calcium vanadium oxide CaV$_2$O$_5$ (space group Pmmn, #59), Cr incorporated on the vanadium sublattice, 1 out of 8 / GGA-PBEsol (remark: not the ground state) / net spin magnetisation per cell: 9 μ_B / largest local magnetic moment (spin contribution): 1.905 μ_B
In$_2$NAs (space group P1, #1), neutral In vacancy defect (site 6 of 6), simulation box of 24 atoms / r²SCAN+D3(BJ) (remark: doubtful: the moment doesn't fit the electron count, so bands are partly filled on this k-mesh) / net spin magnetisation per cell: 2.333 μ_B / largest local magnetic moment (spin contribution): 0.637 μ_B
SrMnSn intermetallic (space group P4/nmm, #129), neutral native Sn interstitial, simulation box of 24 atoms / r²SCAN / net spin magnetisation per cell: 0.047 μ_B / largest local magnetic moment (spin contribution): 4.275 μ_B
MgZnSi$_2$P$_4$ (space group I-4, #82), Sn incorporated on the P sublattice, 1 out of 16 / BEEF-vdW / net spin magnetisation per cell: 0.999 μ_B / largest local magnetic moment (spin contribution): 0.272 μ_B
GeSiN2O (space group Pmm2), neutral Ge vacancy, 40-atom cell / r²SCAN / net spin magnetisation per cell: 4 μ_B / largest local magnetic moment (spin contribution): 0.732 μ_B
theta-Al$_2$O$_3$, Re incorporated on the Al sublattice (4-fold site), with 6.25% rhenium / r²SCAN / net spin magnetisation per cell: 2 μ_B / largest local magnetic moment (spin contribution): 1.080 μ_B
RhCoNiAl intermetallic (space group I-4m2, #119), neutral Ni-on-Al antisite defect, simulation box of 32 atoms / GGA-PBEsol (remark: doubtful) / net spin magnetisation per cell: 18.42 μ_B
Sr2PbO4-type Cd$_2$SnO$_4$, Li incorporated on the Cd sublattice, 1 out of 8 / r²SCAN (remark: doubtful) / net spin magnetisation per cell: 1 μ_B
magnesium silver titanium sulfide MgAg$_2$TiS$_4$ (space group I-4, #82), Br incorporated on the S sublattice, 1 out of 16 / GGA-PBEsol (remark: doubtful: the moment doesn't fit the electron count, so bands are partly filled on this k-mesh) / net spin magnetisation per cell: 0.816 μ_B / largest local magnetic moment (spin contribution): 0.417 μ_B
strontium vanadium oxide SrVO$_3$ (space group P2$_1$/m, #11), Sb incorporated on the vanadium sublattice, 1 out of 6 / r²SCAN / net spin magnetisation per cell: 4 μ_B / largest local magnetic moment (spin contribution): 0.753 μ_B
wolframite-type InVO4 (space group P2/c), Fe substituting for V, 1 in 4 / r²SCAN / net spin magnetisation per cell: 3 μ_B / largest local magnetic moment (spin contribution): 2.307 μ_B
Sr3CoPtO6 (space group R-3c), Al substituting for Pt, 1 in 4 / r²SCAN+rVV10 / net spin magnetisation per cell: 13 μ_B / largest local magnetic moment (spin contribution): 2.722 μ_B
Co$_3$Se$_4$O$_{10}$Cl$_2$ (space group C2/m, #12), Cr incorporated on the Co sublattice (site 2 of 2), 1 out of 6 / r²SCAN / net spin magnetisation per cell: 17 μ_B / largest local magnetic moment (spin contribution): 2.622 μ_B
Ga2S2Te (space group I41md), Br substituting for Te, 1 in 6 / GGA-PBEsol (remark: doubtful) / net spin magnetisation per cell: 0.108 μ_B / largest local magnetic moment (spin contribution): 0.013 μ_B
CaMnGe2O7 (space group C2), neutral Ar interstitial, 33-atom cell / TASK / net spin magnetisation per cell: 9 μ_B / largest local magnetic moment (spin contribution): 3.114 μ_B
FrCuCl3 (space group C2/c), O substituting for Cl (5-fold site), 1 in 18 / r²SCAN+rVV10 / net spin magnetisation per cell: 5 μ_B / largest local magnetic moment (spin contribution): 0.634 μ_B
Rb2HgC4N4 (space group Fd-3m), B substituting for C, 1 in 16 / r²SCAN / net spin magnetisation per cell: 1 μ_B / largest local magnetic moment (spin contribution): 0.133 μ_B
BaMnGa$_3$ intermetallic (space group P4/mmm, #123), Zn incorporated on the Ga sublattice, 1 out of 18 / r²SCAN (remark: doubtful) / net spin magnetisation per cell: 0.000 μ_B / largest local magnetic moment (spin contribution): 2.706 μ_B
scandium indium gallium nitride ScIn$_4$GaN$_6$ (space group Cm, #8), neutral In vacancy defect (site 3 of 4), simulation box of 36 atoms / HSE / net spin magnetisation per cell: 3 μ_B / largest local magnetic moment (spin contribution): 0.726 μ_B
cesium copper sulfide CsCu$_3$S$_2$ (space group P-3m1, #164), Cl incorporated on the S sublattice, 1 out of 12 / r²SCAN+D3(BJ) / net spin magnetisation per cell: 1 μ_B / largest local magnetic moment (spin contribution): 0.127 μ_B
silver indium fluoride Ag$_5$InF$_8$ (space group I-4, #82), neutral interstitial O atom, simulation box of 28 atoms / HLE17 / net spin magnetisation per cell: 2.001 μ_B / largest local magnetic moment (spin contribution): 1.039 μ_B
MgZnSiO$_4$ (space group Cm, #8), neutral Si vacancy defect (site 2 of 2), simulation box of 28 atoms / r²SCAN+rVV10 / net spin magnetisation per cell: 4 μ_B / largest local magnetic moment (spin contribution): 1.279 μ_B
RbNaPtF6 (space group P312), neutral F interstitial, 27-atom cell / LDA / net spin magnetisation per cell: 0.996 μ_B / largest local magnetic moment (spin contribution): 0.288 μ_B
strontium gallium oxide SrGa$_4$O$_7$ (space group C2/c, #15), As incorporated on the O sublattice (site 4 of 4), 1 out of 14 / GGA-PBEsol (remark: doubtful) / net spin magnetisation per cell: 0.500 μ_B / largest local magnetic moment (spin contribution): 0.159 μ_B